crystal & system & method & remark & potential energy referenced to the undisturbed surface and a distant projectile [eV] \\
\hline
clean Pt(111) & one impact of a neutral 14.3 eV Xe atom, 45° off-normal incidence, aimed along a line 1.37 Å from one top-layer Pt atom and 0.74 Å from another, substrate temperature 0 K, at the instant of maximum force on the projectile & r2SCAN+rVV10 on r2SCAN geometries & not checked against measurements; one trajectory, not a mean & 4.78 \\
Cl-Si(100)(2×1) with one Si-Cl bond on each dimer atom & one impact of a neutral 35 eV Ar atom, incident along the normal, on a line that passes 1.91 Å from Si 1.2 Å below the top and 0.14 Å from Si 2.5 Å below the top, slab at 0 K, at the moment of the greatest force on the projectile & PBEsol on r2SCAN geometries & not checked against measurements; one trajectory, not a mean & 17.23 \\
bare W(100) & one impact of a neutral 8 eV He atom, incident along the normal, on a line that passes 1.16 Å from W at the top and 1.63 Å from W at the top, slab at 0 K, at the moment of the greatest force on the projectile & r²SCAN & not checked against measurements; one trajectory, not a mean & 6.92 \\